Ag2ZnSiS4 (Pc) (-3% uniaxial strain along [001]) was studied in MACE-MPA-0 (machine-learned potential), where its strain energy equals 2.762 meV atom⁻¹ and its σ (uniaxial, tension positive) equals -1.317 GPa.